NiSb₂(101)/RbF(100) / r²SCAN+rVV10 with HSE06 band edges (remark: this method failed a lab check: a barrier's change between two metals on one substrate) / electron barrier: 4.75 eV / hole barrier: 2.99 eV
Er₅Ga₃ contact on H-terminated diamond(110) / DFT-r2SCAN / interface energy: 0.32 J/m²